Q: What does r²SCAN give for Cd3ZnSe2Te2 in Cm (-3% uniaxial strain along [001], other dimensions held)?
A: The electron effective mass m* is 0.10 m_e.

Q: What does r²SCAN give for a 2D form of CoNbTe₂ (biaxial in-plane strain ε = -2%)?
A: The work function Φ is 4.49 eV.